Calculated properties

PbB₂O₃F₂ (P31m) / DFT (r2SCAN) / ratio of the best direction's lattice thermal conductivity to the worst's at 300 K by the Boltzmann equation in r2SCAN: 2.50 / lattice thermal conductivity in its worst direction at 300 K by the Boltzmann equation in r2SCAN: 4.07 W/(m K) / mean width of the phonons, as a share of their frequency, in r2SCAN at 300 K: 1.2 % / lattice thermal conductivity in its best direction at 300 K by the Boltzmann equation in r2SCAN: 10.18 W/(m K) / free path beyond which half of the heat is carried at 300 K by the Boltzmann equation in r2SCAN: 29.0 nm / mean lattice thermal conductivity with one isotope of each element at 300 K by the Boltzmann equation in r2SCAN: 8.25 W/(m K)
TlLa₅Te₈ (I4̄) / DFT (r2SCAN) / energy of formation: -1.73 eV per atom
KLaHgSe₃ (R3m) / r2SCAN+rVV10 / net moment: 0.00 μB per atom
RhNbO₄ (I4₁md) / DFT (r2SCAN) / electronic permittivity by r2SCAN: 8.65